First-principles data

crystal, space group, measured, functional, remark, formation energy per atom [eV per atom]
SrRhIrGe2, I-4m2, -, N12, -, -0.71
Pd2NiSn, P4/nmm, -, HSE06, -, -0.49
Zr5TaSi4, P4/m, -, PBEsol, -, -0.93
PdNi3S4, P-43m, -, WC, doubtful: it includes the strain energy of another functional's geometry, -0.23
AsS2, Pa-3, -, MS0, doubtful: it includes the strain energy of another functional's geometry, 0.32
Sr4ZnCdPb4O2S12, P-4, -, TM, doubtful: it includes the strain energy of another functional's geometry, -1.04
Ti2NbMo5, P4_2/mmc, -, optB88-vdW, doubtful: it includes the strain energy of another functional's geometry, -0.12
Ba2Ir3Pt, Cm, -, r2SCAN, doubtful, -0.33
Y2Pt4PbGa, P-31m, -, SevenNet-l3i5 (machine-learned potential), -, -0.93
Cu2CdSiTe3S, Pc, -, PET-MAD-S 1.6+D3(BJ) (machine-learned potential), -, -0.30
RuMoS4Cl, P4/nmm, -, vdW-DF2, -, -0.46
triiron silicide, Fm-3m, "formation enthalpy -93.8 kJ/mol, or -0.243 eV/atom (298 K)", LDA, doubtful: it includes the strain energy of another functional's geometry, -0.35